zinc blende gallium monoarsenide (F-43m, no. 216), V_Ga-Se_As associate, charge -1, spin 1/2, about Cs symmetry, nucleus: As with 3 Ga at 2.43 to 2.47 Å, with the most spin, mean of 2 alike / PBEsol on HSE06 geometries (remark: probably depends on the cell's size; the isotropic part lacks core polarization; in a test radical the isotropic part was over 25% off the all-electron value) / isotropic ⁷⁵As hyperfine coupling a: 265 MHz / axial ⁷⁵As hyperfine coupling b (A∥ = a + 2b): 61.1 MHz